First-principles data

Compound, Symmetry, Case, Theory, Remark, CBM effective mass [m₀], measured
scheelite-type ZrGeO4, -, "uniaxial [001] strain of +2.25%, laterally clamped", PBEsol, -, 0.82, -
GaAl2N3, P3m1, +4.5% shear strain between [11-20] and [1-100], PBEsol, doubtful, 0.38, -
γ-P3N5, Imm2, "+2.4% biaxial strain in the (001) plane, other dimensions held", PBEsol, -, 0.75, -
Cd1 Mg3 O8 Zn4, #6, -, vdW-DF2, -, 0.25, -
SiO2, P6222, "+1.5% uniaxial strain along [1-100], other dimensions held", r2SCAN, -, 0.52, "SiO2 (amorphous): electron mass = 0.5 m_e (film, tunnelling effective mass, thermally grown thin oxide, Fowler-Nordheim tunnelling)"
Al3 O6 Sc1, #146, -, PBE, -, 2.66, -
Mo4 S4 Se1 Te3, #6, "+1% (001) biaxial strain, out-of-plane dimension fixed", PBE+D3(BJ), -, 0.69, -
BN, P-6m2, +2% biaxial strain in the (0001) plane, GFN1-xTB (tight binding), doubtful, 1.56, -
Cs2 O1, #166, "[0001], [1-100] shear strain component = +4.5%", PBE+D3, -, 0.34, -
Cs2PbF6, Fm-3m, at 0.5 GPa, r2SCAN, -, 1.12, -
Mo1 Te4 W1, -, "free-standing 2D crystal, uniaxially strained by +6% along a shortest lattice vector, transverse dimensions unchanged", PBE, -, 0.38, -
SnGe3Se2S2, Pm, +1.5% biaxial strain in the (001) plane, PW91, doubtful, 0.33, -
As2 S3, #12, using the As2Se3 cell parameters, PBE+D3(BJ), doubtful, 0.20, -
Ge7 Se5 Sn1 Te3, #6, -, rev-vdW-DF2, -, 0.26, -
Na2HgI4, I-4, -, PBE, -, 0.53, -
S6 Sn2 Ti1, #164, "+2.4% (0001) biaxial strain, out-of-plane dimension fixed", LDA, doubtful, 0.39, -